Computed values

diamond cubic Si, point defect Ni$_\text{Si}$, charge -1, spin 1/2, about Cs symmetry, nucleus: Ni with 4 Si at 2.23 to 2.27 Å, part of the defect and with the most spin
functional: PBEsol on HSE06 geometries
remark: transition-metal guests' couplings missed their lab check; not the lowest state that a search found; the ground state is unsure; the orbital term is left out, and may be large
b(⁶¹Ni) (A∥ = a$_{iso}$ + 2b): 21.6 MHz